Simulation summary

Crystal; Symmetry; System; Method; Valence band maximum below the vacuum level [eV]
Rb2TeO2F4; -; (110)-oriented slab, ~10 Å thick ({10-10} of the parent hexagonal lattice), outermost Rb replaced by Tl; HISS; 7.8
NaIO3; Pnma; (100) surface, 6.4 Å film; SCAN+rVV10; 7.3